Simulation summary

formula & space group & system & theory & remark & highest Γ-point phonon frequency [cm⁻¹] \\
\hline
PbSn$_5$Se$_6$ & C2/m & +2.4% shear strain between [001] and [010] & DFT-r2SCAN & without LO-TO splitting & 145 \\
MgPbTi$_2$O$_6$ & Pmm2 & - & MACE-MPA-0 (machine-learned potential) & without LO-TO splitting & 808 \\